{"compound": "a free-standing (010) film of 6 cation layers cut from non-polar orthorhombic (Pbcn) HfO2", "system": "indexed on a 4.9 × 5.7 × 5.2 Å cell, with 1 H2O taken up on each face per 25 Å² cell", "method": "PBEsol on r²SCAN+rVV10 geometries", "remark": "not checked against measurements; it may have no barrier to the lower form; only metastable", "ΔE vs. bulk m-phase (P21/c) and free H2O at 0 K [meV per cation]": 272.9}